TeO3 in C2/m by PBE+D3(BJ) -> average distance from Te to its 6 nearest neighbors 1.971 Å
Sc2In3Al2N7 in R3m, no. 160 by PBEsol -> formation energy per atom -0.83 eV per atom
Ge4SSeTe2 in P21/m by LDA (remark: doubtful: it includes the strain energy of another functional's geometry) -> formation energy per atom -0.16 eV per atom
β-yttrium pyrosilicate, (110) slab, 5.4 Å slab by PBEsol -> conduction band minimum below the vacuum level 2.40 eV